{"formula": "monoclinic Zn₇Al₃", "sg": "No. 12", "xc": "r²SCAN", "resistivity times mean free path along worst axis [×10⁻¹⁶ Ω m²]": 7.45}
{"formula": "monoclinic V₃Se₂S₂", "sg": "No. 12", "xc": "r²SCAN", "mean Bader basin volume (V) [Å³]": 10.2, "mean Bader basin volume (Se) [Å³]": 25.1, "mean Bader basin volume (S) [Å³]": 23.3}
{"formula": "Sc4Bi2PSe", "sg": "P2/m", "xc": "r²SCAN", "absorption of a small sphere in water (400 to 700 nm) [μm²/μm³]": 13, "absorption of a small sphere in water (700 to 1350 nm) [μm²/μm³]": 6.7}
{"formula": "orthorhombic LaAu₁₀Al₂", "sg": "No. 69", "xc": "r²SCAN", "electrons per atom (filled shells, La 5d)": 2.0, "band centre from the Fermi level (filled shells, La 5d) [eV]": -3.63, "electrons per atom (filled shells, La 4f)": 0.2, "band centre from the Fermi level (filled shells, La 4f) [eV]": -2.71, "electrons per atom (filled shells, Au 5d)": 9.7, "band centre from the Fermi level (filled shells, Au 5d) [eV]": -4.85}
{"formula": "monoclinic C₂H₆O₂N₄", "sg": "No. 14", "xc": "r2SCAN+rVV10", "mean Bader basin volume (C) [Å³]": 4.9, "mean Bader basin volume (H) [Å³]": 2.8, "mean Bader basin volume (O) [Å³]": 15.5, "mean Bader basin volume (N) [Å³]": 12.9}
{"formula": "tau-boride Hf₂Co₂₁B₆", "xc": "r²SCAN", "magnetisation [T]": 1.10, "spin polarisation at Fermi level [%]": -61}
{"formula": "Rb3VO3Se", "sg": "P21/m", "xc": "r²SCAN", "nearest neighbours (V–O) [Å]": 1.69, "nearest neighbours (V–Se) [Å]": 2.38, "nearest neighbours (Rb–O) [Å]": 2.78}
{"formula": "monoclinic TaVO₄", "sg": "No. 12", "xc": "GW (G₀W₀@r2SCAN)", "calculated least direct gap [eV]": 2.26, "calculated band gap with spin-orbit coupling [eV]": 2.20, "quasiparticle weight at valence top": 0.68, "quasiparticle weight at conduction bottom": 0.68}
{"formula": "monoclinic CrAt₂", "sg": "No. 12", "xc": "HSE", "calculated least direct gap [eV]": 2.09, "calculated band gap with spin-orbit coupling [eV]": 1.74}
{"formula": "orthorhombic Ba₃AlBi₃", "sg": "No. 64", "xc": "r2SCAN+rVV10", "band centre from the valence band top (filled shells, Bi 6p) [eV]": -1.38}
{"formula": "hexagonal Ag₂InGa₂", "sg": "No. 194", "xc": "r²SCAN", "mean Bader basin volume (Ag) [Å³]": 21.3, "mean Bader basin volume (In) [Å³]": 21.5, "mean Bader basin volume (Ga) [Å³]": 19.2}
{"formula": "Cs3AsTe3", "sg": "C2/m", "xc": "r2SCAN+rVV10", "electrons per atom (filled shells, Cs 5p)": 6.0, "band centre from the valence band top (filled shells, Cs 5p) [eV]": -8.72, "electrons per atom (filled shells, As 4s)": 1.8, "band centre from the valence band top (filled shells, As 4s) [eV]": -10.62, "electrons per atom (filled shells, As 4p)": 3.1, "band centre from the valence band top (filled shells, As 4p) [eV]": -3.37}
{"formula": "CsGaSe₂-mC64", "sg": "No. 15", "xc": "HSE", "calculated least direct gap [eV]": 2.98, "calculated band gap with spin-orbit coupling [eV]": 2.96}
{"formula": "CaPuCl6", "sg": "R-3", "xc": "r2SCAN+U", "magnetisation [T]": 0.20}
{"formula": "cubic Sc₄AuAl₁₂", "sg": "No. 229", "xc": "r²SCAN", "calculated band gap [eV]": 0.00}
{"formula": "trigonal K₃MgMn₂Cl₉", "sg": "No. 164", "xc": "r2SCAN+U+rVV10", "nearest neighbours (Mg–Cl) [Å]": 2.47, "nearest neighbours (Mn–Cl) [Å]": 2.50, "nearest neighbours (K–Cl) [Å]": 3.52}
{"formula": "orthorhombic Sc₂SnS₄", "sg": "No. 63", "xc": "r²SCAN", "volume [Å³/atom]": 21.5}
{"formula": "monoclinic IrBr₃Cl", "sg": "No. 9", "xc": "r2SCAN+rVV10", "mean Bader basin volume (Ir) [Å³]": 15.5, "mean Bader basin volume (Br) [Å³]": 28.8, "mean Bader basin volume (Cl) [Å³]": 28.2}
{"formula": "Sr4NiRh2C5", "sg": "C2/m", "xc": "r²SCAN", "field gradient Vzz (Ni) [×10²¹ V/m²]": -4.59, "field gradient's asymmetry (Ni)": 0.64, "quadrupole coupling size (Ni) [MHz]": 18.0, "highest NQR line (Ni) [MHz]": 9.60, "field gradient Vzz (Rh) [×10²¹ V/m²]": -19.7, "field gradient's asymmetry (Rh)": 0.47}
{"formula": "rhombohedral FeTc₃O₁₂", "sg": "No. 161", "xc": "r²SCAN", "nearest neighbours (Tc–O) [Å]": 1.67, "nearest neighbours (Fe–O) [Å]": 1.97}
{"formula": "orthorhombic Y₃NiGa₁₀", "sg": "No. 47", "xc": "r²SCAN", "states at the Fermi level [per eV per atom]": 0.22}
{"formula": "monoclinic Ca₂LuRuO₆", "sg": "No. 14", "xc": "r²SCAN", "electron mass (along b) [m_e]": 0.63, "electron mass (along a) [m_e]": 0.93}
{"formula": "orthorhombic Sr₃AlP₃", "sg": "No. 62", "xc": "r2SCAN+rVV10 shifted to the HSE06 gap", "calculated onset above band gap [eV]": 0.46, "onset of direct absorption at 10 per μm [eV]": 2.81, "direct absorption at 589 nm [per μm]": 1.9, "efficiency of an ideal solar cell 0.5 μm thick by direct absorption [%]": 19.4}
{"formula": "Ti5Ru6Zn", "sg": "Immm", "xc": "r²SCAN", "states at the Fermi level per eV per atom of its element (Ti 3d)": 0.42, "states at the Fermi level per eV per atom of its element (Ru 4d)": 0.37, "states at the Fermi level per eV per atom of its element (Zn 3d)": 0.040}
{"formula": "hexagonal Mg₂IrSn", "sg": "No. 194", "xc": "r²SCAN", "nearest neighbours (Ir–Sn) [Å]": 2.62, "nearest neighbours (Mg–Ir) [Å]": 2.81}
{"formula": "trigonal NiPd₂Zn₃", "sg": "No. 164", "xc": "r²SCAN", "resistivity times mean free path along worst axis [×10⁻¹⁶ Ω m²]": 9.51}
{"formula": "tetragonal W₂Mo", "sg": "No. 139", "xc": "r²SCAN", "mean Bader charge (W) [e]": -0.05, "mean Bader charge (Mo) [e]": 0.09}
{"formula": "Ti2MoIr", "sg": "Fm-3m", "xc": "r²SCAN", "nearest neighbours (Ti–Ir) [Å]": 2.69, "nearest neighbours (Ti–Mo) [Å]": 2.69}
{"formula": "beta-LiSn", "xc": "r²SCAN", "mean Bader basin volume (Li) [Å³]": 4.1, "mean Bader basin volume (Sn) [Å³]": 38.1}
{"formula": "tetragonal SrRhPdSn₂", "sg": "No. 129", "xc": "r²SCAN", "calculated band gap with spin-orbit coupling [eV]": 0.00}
{"formula": "orthorhombic MgTeO₄", "sg": "No. 30", "xc": "r²SCAN", "field gradient Vzz (Mg) [×10²¹ V/m²]": -1.17, "field gradient's asymmetry (Mg)": 0.16, "quadrupole coupling size (Mg) [MHz]": 5.61, "highest NQR line (Mg) [MHz]": 1.67, "field gradient Vzz (Te) [×10²¹ V/m²]": -28.2, "field gradient's asymmetry (Te)": 0.03}
{"formula": "SrPdBN", "sg": "P4/nmm", "xc": "r²SCAN", "bulk over shear modulus": 1.92, "longitudinal sound speed [km/s]": 5.51, "transverse sound speed [km/s]": 3.05, "mean sound speed [km/s]": 3.40, "Debye temperature [K]": 412, "minimum lattice thermal conductivity [W/(m K)]": 1.1}